Calculated properties

| Compound | Symmetry | Case | Method | Remark | Result |
|---|---|---|---|---|---|
| Mg8Rh2Au(001) | C2/m, #12 | 6.2 Å thick | DFT (r2SCAN) | - | work function 3.39 eV |
| Nb2FeGa3(10-10) | P6_3/mmc, #194 | 8.7 Å thick | SOGGA | doubtful | magnetic moment 0.00 μB per atom |
| Ru2Co3Ni(11-20) | P3m1, #156 | 5.2 Å thick | hybrid DFT (HSE06) | doubtful: the cells may be in different spin or electronic states, so their differences needn't come from the stated change | magnetic moment 1.50 μB per atom |
| Sr2Rh5Zn5 | Pmmm | Na substituting for Sr (next to 12 Rh and 6 Zn), 1 in 4 | hybrid DFT (HSE06) | doubtful: it includes the strain energy of another functional's geometry | substitution energy 1.76 eV |